Simulation summary

According to PET-OMat-S (machine-learned potential), Mg2Ge3 (Pnnm, No. 58) has a volume per atom of 21 Å3/atom.
At the HSE03 level, τ-manganese aluminum (remark: doubtful; without LO-TO splitting) shows a highest phonon wavenumber at q = 0 (without LO–TO splitting) of 271 cm^-1.
At the BLYP level, α-NiS (P63/mmc) (remark: doubtful) shows a ⟨vF⟩ of 3.175 10⁵ m/s.
According to PET-MAD-S 1.6 (machine-learned potential), Li2MgGeTe4 (I-4, No. 82) (remark: without LO-TO splitting) has a highest phonon wavenumber at q = 0 (without LO–TO splitting) of 340 cm^-1.